First-principles data

- Na3In3SnO8 in R-3m: r2SCAN per-atom electron population of the occupied In(5s) states 0.6, normalized first moment of the occupied In 5s projected density of states about the VBM -4.11 eV, per-atom electron population of the occupied In(5p) states 0.7, normalized first moment of the occupied In 5p projected density of states about the VBM -2.44 eV, per-atom electron population of the occupied Sn(5s) states 0.7, normalized first moment of the occupied Sn 5s projected density of states about the VBM -5.40 eV
- Zr2Ru4Ga3 in C2/m: r2SCAN per-atom electron population of the occupied Ga(4p) states 2.2, occupied Ga 4p band centre relative to EF -3.67 eV
- CaHf2N3 in P63/mmc: r2SCAN per-atom electron population of the occupied Hf(5d) states 2.2, occupied Hf 5d band centre relative to EF -4.82 eV, per-atom electron population of the occupied N(2p) states 4.3, occupied N 2p band centre relative to EF -4.68 eV
- C4H8N2O6U in C2/c: r2SCAN+rVV10 per-atom electron population of the occupied U(5f) states 2.6, normalized first moment of the occupied U 5f projected density of states about the VBM -2.43 eV, per-atom electron population of the occupied C(2p) states 2.5, normalized first moment of the occupied C 2p projected density of states about the VBM -5.27 eV, per-atom electron population of the occupied O(2p) states 4.4, normalized first moment of the occupied O 2p projected density of states about the VBM -3.51 eV
- ScZrRhZn in P4mm: r2SCAN per-atom electron population of the occupied Sc(3d) states 1.9, occupied Sc 3d band centre relative to EF -2.09 eV, per-atom electron population of the occupied Zr(4d) states 3.2, occupied Zr 4d band centre relative to EF -2.14 eV, per-atom electron population of the occupied Rh(4d) states 8.4, occupied Rh 4d band centre relative to EF -3.01 eV
- Ba2Sn in Fm-3m: r2SCAN per-atom electron population of the occupied Ba(5p) states 6.0, normalized first moment of the occupied Ba 5p projected density of states about the VBM -14.18 eV, per-atom electron population of the occupied Sn(5s) states 1.7, normalized first moment of the occupied Sn 5s projected density of states about the VBM -6.10 eV, per-atom electron population of the occupied Sn(5p) states 4.5, normalized first moment of the occupied Sn 5p projected density of states about the VBM -0.74 eV
- Ba3Ag4 in C2/m: r2SCAN per-atom electron population of the occupied Ba(5p) states 6.0, occupied Ba 5p band centre relative to EF -14.39 eV, per-atom electron population of the occupied Ag(4d) states 9.9, occupied Ag 4d band centre relative to EF -4.90 eV
- LaYIr2Ga4 in Amm2: r2SCAN per-atom electron population of the occupied Ir(5d) states 8.0, occupied Ir 5d band centre relative to EF -2.76 eV, per-atom electron population of the occupied Ga(4s) states 1.1, occupied Ga 4s band centre relative to EF -6.73 eV, per-atom electron population of the occupied Ga(4p) states 2.1, occupied Ga 4p band centre relative to EF -3.18 eV